Simulation summary

Ag4VO4 (space group #82), (100) biaxial strain, ε = -0.5%; GGA-PBEsol; energy relative to the unstrained cell: 0.286 meV/atom; mean in-plane stress, positive in tension: -0.472 GPa
ordered Ga0.5Al0.5N (space group #156); r²SCAN; energy relative to the R3m structure: -11.50 meV/atom
Li3Cd (space group #225), using the Li3Pt cell parameters; GGA-PBE; calculated band gap: 0.00 eV
NaLaZr2O6 (space group #225); GGA-PBE; mean electron mass: 2.83 m_e
NaVO2 (space group #166), (001) biaxial strain, ε = +3%; GGA-PBEsol (remark: not the ground state); net moment: 0.50 μB/atom
Li2ZnTiH8 (space group #2), 5 GPa; LAK; calculated band gap: 0.76 eV
cubic cesium trichlorostannate (space group #221); DFT-LDA; bulk modulus: 36 GPa
ScCl3, sheet; HSE03; calculated smallest direct gap: 5.235 eV